Calculated properties

tetragonal Ca4AuZn (space group P4/mmm, tetragonal), (110) slab, d_slab = 10.3 Å
functional: optB88-vdW
electron work function: 3.08 eV

PtV2Te6, atomically thin sheet
functional: HSE06
electron work function: 5.29 eV

Fe7Ir (space group I4/mmm), (100) surface, 8.0 Å film
functional: HSE06
electron work function: 4.79 eV

monoclinic V3PtN (space group C2/m, monoclinic), (110) slab, d_slab = 10.6 Å
functional: BEEF-vdW
electron work function: 4.02 eV

rhombohedral Ti3In2 (space group R-3m, rhombohedral), (10-11) slab, d_slab = 3.9 Å
functional: PBEsol
electron work function: 4.15 eV

tetragonal FeCo8 (space group I4/mmm, tetragonal), (100) slab, d_slab = 14.8 Å
functional: r²SCAN
electron work function: 4.43 eV

monoclinic SrAu3Si2 (space group C2/m, monoclinic), (100) slab, d_slab = 21.9 Å
functional: rev-vdW-DF2
electron work function: 3.95 eV

tetragonal Ti4Co (space group I4/m, tetragonal), (100) slab, d_slab = 10.5 Å
functional: r²SCAN
electron work function: 3.68 eV

Nb2Ni2GeSi (space group Pmc21), (110) surface, 9.8 Å film
functional: LDA
electron work function: 3.97 eV

tetragonal AgCu (space group P4/nmm, tetragonal), (101) slab, d_slab = 8.3 Å
functional: HSE06
electron work function: 4.17 eV

trigonal Fe3Co2Ni (space group P3m1, trigonal), (11-20) slab, d_slab = 7.3 Å
functional: r²SCAN
remark: not the ground state
electron work function: 4.12 eV

Pd2AgZn6 (space group P-62m), (10-10) surface, 6.4 Å film
functional: r2SCAN+SOC
electron work function: 4.58 eV